{"formula": "the aqueous cleavage of the Si-Si bond of Si(OH)3-SiH3 (a cluster model of silicon) by OH⁻", "case": "3 further explicit waters, etchant at 1 mol/L, associative path", "xc": "DLPNO-CCSD(T)/CBS//B3LYP-D4 plus ωB97M-V/SMD solvation", "remark": "this method missed its lab check", "overall free-energy barrier ΔG‡ (25 °C, largest climb from the reactants or any earlier minimum) [kJ/mol]": 51.3, "common logarithm of the transition-state theory (TST) rate per bond per second in 1 molar etchant at 25 °C": 3.8}
{"formula": "HF2⁻-mediated Ti–O bond scission in the TiO2 model cluster TiF3-OTi(OH)3 in water", "case": "3 additional explicit water molecules, 1 M etchant, pathway in which the metal first binds the incoming group", "xc": "PBE0-D3(BJ)/SMD//B3LYP-D4", "remark": "this method missed its lab check; the metal has fewer neighbors than in many solids, so may react far more easily than its film; the metal may hold too few waters; ωB97M-V's barriers on metals are below measured ones; forms with a further bridge, which can be much lower, were left out", "overall free-energy barrier ΔG‡ (25 °C, largest climb from the reactants or any earlier minimum) [kJ/mol]": 35.8, "common logarithm of the transition-state theory (TST) rate per bond per second in 1 molar etchant at 25 °C": 6.5}
{"formula": "the aqueous cleavage of the Si-N bond of Si(NH2)2-NH in the ring Si(NH2)2NH(SiH2NH)2 (a cluster model of silicon nitride) by acid hydrolysis with H3O⁺", "case": "3 further explicit waters, etchant at 1 mol/L, an alternative to the lowest path found, associative path", "xc": "PBE0-D3(BJ)/SMD//B3LYP-D4", "remark": "this method missed its lab check; ωB97M-V's Si-N barriers are far below those from measured etch rates", "overall free-energy barrier ΔG‡ (25 °C, largest climb from the reactants or any earlier minimum) [kJ/mol]": 36.0}
{"formula": "Si(NH2)3-OSiH3 + HF2⁻ reaction in water (Si–O cleavage, silicon oxynitride cluster model)", "case": "3 additional explicit waters, etchant concentration 1 mol/L, associative mechanism, alternative to the lowest-energy path located", "xc": "r²SCAN-D4/SMD//B3LYP-D4", "remark": "this method missed its lab check", "overall free-energy barrier ΔG‡ (25 °C, largest climb from the reactants or any earlier minimum) [kJ/mol]": 90.8}
{"formula": "Si–N hydrolysis (cluster: Si(NH2)3-N(CH3)SiH3, model for: SiCN, reagent and solvent: water)", "case": "extra explicit H2O: 3, medium: pure water, mechanism: associative", "xc": "ωB97M-V/SMD//B3LYP-D4", "remark": "this method missed its lab check; probably overstates the barrier, as another protonated group would leave first; ωB97M-V's Si-N barriers are far below those from measured etch rates", "ΔG‡(25 °C, largest rise from reactants or any earlier minimum, incl. off-path) [kJ/mol]": 90.4, "common logarithm of the transition-state theory (TST) rate per bond per second in pure water at 25 °C": -3.0}
{"formula": "Si-Ge bond breaking by F⁻(aq) in SiGe modeled as a SiH2(OH)-Ge(SiH3)3 cluster", "case": "3 additional explicit H₂O, etchant at 1 mol L⁻¹, associative reaction path", "xc": "ωB97M-V/SMD//B3LYP-D4", "remark": "this method missed its lab check; ωB97M-V's barriers for Ge and SiGe are far above those from measured etch rates", "overall free-energy barrier ΔG‡ (25 °C, largest climb from the reactants or any earlier minimum) [kJ/mol]": 44.0, "common logarithm of the transition-state theory (TST) rate per bond per second in 1 molar etchant at 25 °C": 5.1, "per-bond log_10(k_TST/L mol⁻¹ s⁻¹) at 25 °C in the dilute limit": 5.1}
{"formula": "aqueous cleavage of the Si-O bond of Si(OH)2-O in the ring Si(OH)2O(Si(OH)2O)3 (a cluster model of SiO2) by HF with H3O⁺", "case": "reactants plus 3 explicit H2O, preformed etchant complex conc. 1 M, associative mechanism", "xc": "LC-ωPBE-D3(BJ)/SMD//B3LYP-D4", "remark": "this method missed its lab check", "overall free-energy barrier ΔG‡ (25 °C, largest climb from the reactants or any earlier minimum) [kJ/mol]": 48.3, "log₁₀(k_TST/s⁻¹) per bond (25 °C, [preassociated etchant] = 1 M)": 4.3}
{"formula": "aqueous cleavage of the Si-C bond of Si(OH)3-C2H5 (a cluster model of a low-k film, as made or after a plasma) by F⁻", "case": "3 additional explicit H₂O, etchant at 1 mol L⁻¹, associative reaction path", "xc": "ωB97M-V/SMD//B3LYP-D4", "remark": "this method missed its lab check", "overall free-energy barrier ΔG‡ (25 °C, largest climb from the reactants or any earlier minimum) [kJ/mol]": 171.1, "common logarithm of the transition-state theory (TST) rate per bond per second in 1 molar etchant at 25 °C": -17.2, "per-bond log_10(k_TST/L mol⁻¹ s⁻¹) at 25 °C in the dilute limit": -17.2}
{"formula": "Sn–O bond cleavage in Sn(CH3)(OH)2-OSn(OH)2CH3 (tin-oxo photoresist cluster model) by HBr in aqueous solution", "case": "route starting with metal binding of the new group, in 1 M pre-associated etchant with 3 extra explicit solvent waters", "xc": "r²SCAN-D4/SMD//B3LYP-D4", "remark": "this method missed its lab check; rough, as its top isn't a saddle; the metal has fewer neighbors than in many solids, so may react far more easily than its film; the metal may hold too few waters; ωB97M-V's barriers on metals are below measured ones; forms with a further bridge, which can be much lower, were left out", "overall free-energy barrier ΔG‡ (25 °C, largest climb from the reactants or any earlier minimum) [kJ/mol]": 45.1, "log₁₀(k_TST/s⁻¹) per bond (25 °C, [preassociated etchant] = 1 M)": 4.9}
{"formula": "aqueous-phase H2O2 oxidation of the Si-H bond in Si(OH)2F-H", "case": "3 more waters included explicitly, 1 mol dm⁻³ etchant, oxidation proceeds stepwise", "xc": "ωB97M-V/SMD//B3LYP-D4", "remark": "this method missed its lab check", "overall free-energy barrier ΔG‡ (25 °C, largest climb from the reactants or any earlier minimum) [kJ/mol]": 103.5, "common logarithm of the transition-state theory (TST) rate per bond per second in 1 molar etchant at 25 °C": -5.3, "per-bond log_10(k_TST/L mol⁻¹ s⁻¹) at 25 °C in the dilute limit": -5.3}
{"formula": "HF attack in aqueous solution that breaks the Si–Si bond of SiH2-Si on a (100)-type edge of a ten-atom silicon cage passivated with hydrogen", "case": "3 additional explicit water molecules, 1 M etchant, direct pathway without adduct formation", "xc": "r²SCAN-D4/SMD//B3LYP-D4", "remark": "this method missed its lab check", "overall free-energy barrier ΔG‡ (25 °C, largest climb from the reactants or any earlier minimum) [kJ/mol]": 106.6, "common logarithm of the transition-state theory (TST) rate per bond per second in 1 molar etchant at 25 °C": -5.9}
{"formula": "aqueous reaction of HF with Si(NH2)2F–NH2 (a molecular model of silicon nitride) to cleave the Si–N linkage", "case": "3 additional explicit waters, etchant concentration 1 mol/L, associative mechanism, alternative to the lowest-energy path located", "xc": "ωB97M-V/SMD//B3LYP-D4", "remark": "this method missed its lab check; ωB97M-V's Si-N barriers are far below those from measured etch rates", "overall free-energy barrier ΔG‡ (25 °C, largest climb from the reactants or any earlier minimum) [kJ/mol]": 42.8}
{"formula": "breaking in water of the silicon–oxygen bond of Si(OH)2F-OSi(OH)3, a cluster mimicking SiO2, by NH2OH binding through its own oxygen", "case": "3 additional explicit H₂O, etchant at 1 mol L⁻¹, associative reaction path", "xc": "ωB97M-V/C-PCM//B3LYP-D4", "remark": "this method missed its lab check", "overall free-energy barrier ΔG‡ (25 °C, largest climb from the reactants or any earlier minimum) [kJ/mol]": 75.7, "common logarithm of the transition-state theory (TST) rate per bond per second in 1 molar etchant at 25 °C": -0.5}
{"formula": "wet-etch step in which HF in water breaks the Ge-H bond of GeH3-H", "case": "3 additional explicit waters, etchant concentration 1 mol/L, associative mechanism, alternative to the lowest-energy path located", "xc": "PBE0-D3(BJ)/SMD//B3LYP-D4", "remark": "this method missed its lab check; ωB97M-V's barriers for Ge and SiGe are far above those from measured etch rates", "overall free-energy barrier ΔG‡ (25 °C, largest climb from the reactants or any earlier minimum) [kJ/mol]": 145.5}
{"formula": "Si-Si bond cleavage in SiF3-SiH3 (a cluster model of silicon) by HF in aqueous solution", "case": "3 additional explicit waters, etchant concentration 1 mol/L, associative mechanism, alternative to the lowest-energy path located", "xc": "PBE0-D3(BJ)/SMD//B3LYP-D4", "remark": "this method missed its lab check", "overall free-energy barrier ΔG‡ (25 °C, largest climb from the reactants or any earlier minimum) [kJ/mol]": 113.6}
{"formula": "cleavage of the Ti–O bond by H2O2 (O–O bond retained) in water for the Ti(OH)3-OTi(OH)3 cluster model of TiO2", "case": "3 additional explicit water molecules, 1 M etchant, pathway in which the metal first binds the incoming group", "xc": "r²SCAN-D4/SMD//B3LYP-D4", "remark": "this method missed its lab check; the metal has fewer neighbors than in many solids, so may react far more easily than its film; the metal may hold too few waters; ωB97M-V's barriers on metals are below measured ones; forms with a further bridge, which can be much lower, were left out", "overall free-energy barrier ΔG‡ (25 °C, largest climb from the reactants or any earlier minimum) [kJ/mol]": 47.5, "common logarithm of the transition-state theory (TST) rate per bond per second in 1 molar etchant at 25 °C": 4.5}
{"formula": "HF-induced Si–N scission of Si(NHSiH3)(OSiH3)(OH)-NHSiH3 (SiON cluster model) in water", "case": "3 additional explicit waters, etchant concentration 1 mol/L, associative mechanism, alternative to the lowest-energy path located", "xc": "LC-ωPBE-D3(BJ)/SMD//B3LYP-D4", "remark": "this method missed its lab check; ωB97M-V's Si-N barriers are far below those from measured etch rates", "overall free-energy barrier ΔG‡ (25 °C, largest climb from the reactants or any earlier minimum) [kJ/mol]": 54.0}
{"formula": "Si–Si bond cleavage by water in the Si cluster model Si(SiH3)2F-SiH3 in the aqueous phase", "case": "extra explicit H2O: 3, medium: pure water, mechanism: associative", "xc": "ωB97M-V/C-PCM//B3LYP-D4", "remark": "this method missed its lab check", "overall free-energy barrier ΔG‡ (25 °C, largest climb from the reactants or any earlier minimum) [kJ/mol]": 115.3, "common logarithm of the transition-state theory (TST) rate per bond per second in pure water at 25 °C": -7.4}
{"formula": "aqueous-phase attack of the NH2O⁻ ion that cleaves the Si–N bond of Si(OH)3-N(SiH3)2 (a cluster representing silicon nitride)", "case": "3 additional explicit H₂O, etchant at 1 mol L⁻¹, associative reaction path", "xc": "r²SCAN-D4/SMD//B3LYP-D4", "remark": "this method missed its lab check; ωB97M-V's Si-N barriers are far below those from measured etch rates", "overall free-energy barrier ΔG‡ (25 °C, largest climb from the reactants or any earlier minimum) [kJ/mol]": 71.0, "common logarithm of the transition-state theory (TST) rate per bond per second in 1 molar etchant at 25 °C": 0.4}
{"formula": "oxidation of the Ge–Si bond in the SiGe cluster model Ge(SiH3)2F-SiH3 by H2O2 in aqueous solution", "case": "3 more waters included explicitly, 1 mol dm⁻³ etchant, oxidation proceeds stepwise", "xc": "LC-ωPBE-D3(BJ)/SMD//B3LYP-D4", "remark": "this method missed its lab check; ωB97M-V's barriers for Ge and SiGe are far above those from measured etch rates", "overall free-energy barrier ΔG‡ (25 °C, largest climb from the reactants or any earlier minimum) [kJ/mol]": 122.5, "common logarithm of the transition-state theory (TST) rate per bond per second in 1 molar etchant at 25 °C": -8.7}
{"formula": "hydrolytic cleavage of the boron–nitrogen bond of the SiBN model compound B(OH)2-NHSiH3 facilitated by aqueous H3PO4", "case": "3 additional explicit waters, etchant concentration 1 mol/L, associative mechanism, alternative to the lowest-energy path located", "xc": "ωB97M-V/SMD//B3LYP-D4", "remark": "this method missed its lab check", "overall free-energy barrier ΔG‡ (25 °C, largest climb from the reactants or any earlier minimum) [kJ/mol]": 61.0}
{"formula": "oxidation of the Ge–Si bond in the SiGe cluster model GeH2(SiH3)-SiH3 by ClO⁻ in water", "case": "3 additional explicit water molecules, 1 M etchant, stepwise oxidation, alternative to the lowest pathway found", "xc": "LC-ωPBE-D3(BJ)/SMD//B3LYP-D4", "remark": "this method missed its lab check; ωB97M-V's barriers for Ge and SiGe are far above those from measured etch rates", "overall free-energy barrier ΔG‡ (25 °C, largest climb from the reactants or any earlier minimum) [kJ/mol]": 81.7}
{"formula": "aqueous cleavage of the Ge-Ge bond of GeH2(GeH3)-GeH3 (a cluster model of germanium) by HF with HCl", "case": "3 further explicit waters, etchant at 1 mol/L, its parts already together, an alternative to the lowest path found, dissociative path", "xc": "r²SCAN-D4/SMD//B3LYP-D4", "remark": "this method missed its lab check; rough, as a constrained structure stands in for a saddle; ωB97M-V's barriers for Ge and SiGe are far above those from measured etch rates", "overall free-energy barrier ΔG‡ (25 °C, largest climb from the reactants or any earlier minimum) [kJ/mol]": 166.5}
{"formula": "the aqueous oxidation of the Si-Si bond of SiF2-Si on an edge of a ten-atom cage cut from silicon and capped with H, as on a (100) face (a cluster model of silicon) by H2O2", "case": "3 further explicit waters, etchant at 1 mol/L, multistep oxidation", "xc": "ωB97M-V/SMD//B3LYP-D4", "remark": "this method missed its lab check", "overall free-energy barrier ΔG‡ (25 °C, largest climb from the reactants or any earlier minimum) [kJ/mol]": 57.7, "common logarithm of the transition-state theory (TST) rate per bond per second in 1 molar etchant at 25 °C": 2.7, "per-bond log_10(k_TST/L mol⁻¹ s⁻¹) at 25 °C in the dilute limit": 2.7}
{"formula": "ethylenediamine-promoted Si–O bond hydrolysis of the SiO2 cluster model Si(OH)2F-OSiH3 in water", "case": "3 additional explicit H₂O, etchant at 1 mol L⁻¹, associative reaction path", "xc": "PBE0-D3(BJ)/SMD//B3LYP-D4", "remark": "this method missed its lab check", "overall free-energy barrier ΔG‡ (25 °C, largest climb from the reactants or any earlier minimum) [kJ/mol]": 48.4, "common logarithm of the transition-state theory (TST) rate per bond per second in 1 molar etchant at 25 °C": 4.3}
{"formula": "acidic hydrolysis of the Si-Si bond of Si(OH)3-SiH3 (Si cluster model) by H3O⁺(aq)", "case": "3 additional explicit H₂O, etchant at 1 mol L⁻¹, associative reaction path", "xc": "ωB97M-V/C-PCM//B3LYP-D4", "remark": "this method missed its lab check; probably too high, as the hydronium must stay beside the bond", "overall free-energy barrier ΔG‡ (25 °C, largest climb from the reactants or any earlier minimum) [kJ/mol]": 158.2, "common logarithm of the transition-state theory (TST) rate per bond per second in 1 molar etchant at 25 °C": -14.9}
{"formula": "SiH-NH + HF reaction (aq, Si–N cleavage, corner site of the Si4(NH)6 cage model of silicon nitride, other corners bearing H)", "case": "3 additional explicit H₂O, etchant at 1 mol L⁻¹, associative reaction path", "xc": "ωB97M-V/SMD//B3LYP-D4", "remark": "this method missed its lab check; ωB97M-V's Si-N barriers are far below those from measured etch rates", "overall free-energy barrier ΔG‡ (25 °C, largest climb from the reactants or any earlier minimum) [kJ/mol]": 18.4, "common logarithm of the transition-state theory (TST) rate per bond per second in 1 molar etchant at 25 °C": 9.6, "per-bond log_10(k_TST/L mol⁻¹ s⁻¹) at 25 °C in the dilute limit": 9.6}
{"formula": "aqueous cleavage of the Ga-O bond of Ga(OH)2(H2O)-OIn(OH)2(H2O) (a cluster model of an oxide of In, Ga, Zn or Sn, such as IGZO or ITO) by H2O2 (keeping its O-O bond)", "case": "3 additional explicit water molecules, 1 M etchant, pathway in which the metal first binds the incoming group", "xc": "r²SCAN-D4/SMD//B3LYP-D4", "remark": "this method missed its lab check; the metal has fewer neighbors than in many solids, so may react far more easily than its film; the metal may hold too few waters; ωB97M-V's barriers on metals are below measured ones; forms with a further bridge, which can be much lower, were left out", "overall free-energy barrier ΔG‡ (25 °C, largest climb from the reactants or any earlier minimum) [kJ/mol]": 33.6, "common logarithm of the transition-state theory (TST) rate per bond per second in 1 molar etchant at 25 °C": 6.9}
{"formula": "Ge-Si bond breaking by F⁻(aq) in SiGe modeled as a Ge(SiH3)(OH)2-SiH3 cluster", "case": "3 additional explicit water molecules, 1 M etchant, direct pathway without an adduct, not the lowest path found", "xc": "DLPNO-CCSD(T)/CBS//B3LYP-D4 plus ωB97M-V/SMD solvation", "remark": "this method missed its lab check; ωB97M-V's barriers for Ge and SiGe are far above those from measured etch rates", "overall free-energy barrier ΔG‡ (25 °C, largest climb from the reactants or any earlier minimum) [kJ/mol]": 133.4}
{"formula": "aqueous cleavage of the Al-O bond of Al(OH)2(H2O)-OSi(OH)3 (a cluster model of a silicate of Al) by water (helped by NH3)", "case": "3 additional explicit water molecules, 1 M etchant, hydrolysis", "xc": "LC-ωPBE-D3(BJ)/SMD//B3LYP-D4", "remark": "this method missed its lab check; the metal has fewer neighbors than in many solids, so may react far more easily than its film; the metal may hold too few waters; ωB97M-V's barriers on metals are below measured ones; forms with a further bridge, which can be much lower, were left out", "overall free-energy barrier ΔG‡ (25 °C, largest climb from the reactants or any earlier minimum) [kJ/mol]": 81.4, "common logarithm of the transition-state theory (TST) rate per bond per second in 1 molar etchant at 25 °C": -1.5}
{"formula": "silicon–carbon bond cleavage by H3PO4 under aqueous conditions for SiC or SiCO modeled as the cluster Si(OH)3-CH2SiH3", "case": "3 additional explicit water molecules, 1 M etchant, direct pathway without an adduct, not the lowest path found", "xc": "ωB97M-V/C-PCM//B3LYP-D4", "remark": "this method missed its lab check", "overall free-energy barrier ΔG‡ (25 °C, largest climb from the reactants or any earlier minimum) [kJ/mol]": 156.9}
{"formula": "the aqueous cleavage of the Si-O bond of Si(OH)2F-OSiH3 (a cluster model of SiO2) by two HF", "case": "3 further explicit waters, etchant at 1 mol/L, its parts already together, associative path", "xc": "ωB97M-V/SMD//B3LYP-D4", "remark": "this method missed its lab check", "overall free-energy barrier ΔG‡ (25 °C, largest climb from the reactants or any earlier minimum) [kJ/mol]": 46.9, "log₁₀(k_TST/s⁻¹) per bond (25 °C, [preassociated etchant] = 1 M)": 4.6}